Calculated properties

We ran HSE06+D3(BJ)//r2SCAN+rVV10 on a single Rh adatom on α-cristobalite SiO2(101) with 4.9 Si-CH3 per nm² (unreacted with the surface) (remark: the same calculation in r2SCAN+rVV10 missed its lab check; an atom lies within the surface) and found that its single-atom adsorption strength relative to the gas-phase atom (higher = more strongly bound) is 1.28 eV.

We ran r2SCAN on C at the O position in baddeleyite-type HfO2 (on the O site with 4 Hf neighbours at a mean 2.20 Å, net spin 1 μB at charge -1 and 0 μB at charge -2) (remark: one charge is never the lowest (negative U); such values missed their lab check) and found that its Franck–Condon relaxation energy in charge state -1 after a vertical transition from charge state -2 is 0.90 eV, its Huang–Rhys factor in charge state -1, starting from the geometry of charge state -2 is 24, its ħω_eff, charge state q = -1, along the -1/-2 configuration coordinate is 30 meV, its Franck–Condon relaxation energy in charge state -2 after a vertical transition from charge state -1 is 0.93 eV, its Huang–Rhys factor in charge state -2, starting from the geometry of charge state -1 is 24 and its ħω_eff, charge state q = -2, along the -1/-2 configuration coordinate is 31 meV.

When the Σ77 (645)[11-2] symmetric tilt grain boundary in CsCl-type NiAl is calculated with LAK + Landauer transport (remark: the same calculation in r2SCAN missed its lab check on pure metals' clean boundaries; a lower structure may exist), the RA is 0.683 fΩ m², the mean electron reflection probability is 42.2 % and the areal Landauer conductance is 0.6188 ×10¹⁵ S/m².

When the reaction N-H* + Si2Cl6 → N-Si(SiCl3)Cl2* + HCl (first ligand exchange; SiCl3 = trichlorosilyl) on β-Si3N4(0001) with 6.0 surface NH2 and 6.0 surface NH species per square nanometre (1.50 nm² cell) is calculated with transition-state theory on r2SCAN+rVV10 (remark: this method missed its lab check on barriers), the log k (base 10, s⁻¹) referenced to the adsorbed state, T = 300 °C is 8.6 and the log k (base 10, s⁻¹) referenced to the adsorbed state, T = 400 °C is 9.2.

We ran LAK + Boltzmann transport with a constant mean free path on D019 Cd3Mg (r2SCAN structure) (remark: the same calculation in r2SCAN missed its lab check) and found that its low-field Hall coefficient R0 for H ∥ a at T = 295 K is 1.14 ×10⁻¹⁰ m³/C, its low-field ordinary Hall coefficient RH at 295 K for B ∥ c is -1.22 ×10⁻¹⁰ m³/C and its direction-averaged initial slope dρ_H/dB of the ordinary Hall resistivity at 295 K (negative if electron-like) is 0.356 ×10⁻¹⁰ m³/C.

When the reaction Ru(dmpd)* + O* → Ru(CH3C(CH2)CC(CH2)CH3)* + OH* on Ru(10-11) (dmpd: 2,4-dimethylpentadienyl) is calculated with harmonic transition-state theory on r2SCAN+rVV10//rev-vdW-DF2 (remark: the same calculation in rev-vdW-DF2 missed its lab check on barriers), the log10 of the forward reaction rate per site in s⁻¹ at unit coverages and 200 °C is -3.7, the log10 of the forward reaction rate per site in s⁻¹ at unit coverages and 300 °C is -0.6, the log10 of the forward reaction rate per site in s⁻¹ at unit coverages and 400 °C is 1.5 and the common logarithm of the rate constant of the back reaction in s⁻¹ per site, at 300 °C and unit coverages is 1.5.

We ran HSE06 on substitutional Cd in diamond cubic Si (Fd-3m, cubic) (charge -1, spin 1/2, about Cs symmetry, nucleus: Si with 3 Si at 2.32 to 2.35 Å and 1 Cd at 2.49 Å, 4.07 Å from the atom with the most spin, mean of 2 alike) (remark: sensitive to the k-mesh) and found that its net unpaired spin inside the atomic Voronoi polyhedron is 0.043 electrons, its integrated s spin density inside the atomic PAW sphere is 0.002 electrons, its spin-up minus spin-down p occupation in the atom's PAW sphere is 0.016 electrons and its Nd↑ − Nd↓ in the atom's PAW sphere is 0.001 electrons.

We ran ωB97M-V//r2SCAN+rVV10 on the reaction NH2(g) + H* → NH3(g) (abstraction by a radical) at a surface C atom at a step's edge on H-covered 4H-SiC(0001) with bilayer steps (2.62 nm² cell) (remark: r2SCAN+rVV10 missed its lab check on barriers) and found that its forward reaction barrier from the adsorbed state is 0.51 eV, its TS energy vs. separated reactants is 0.27 eV, its reverse activation energy from the adsorbed products is 0.85 eV and its overall activation energy, largest rise from any state to a later one, with desorption included is 0.51 eV.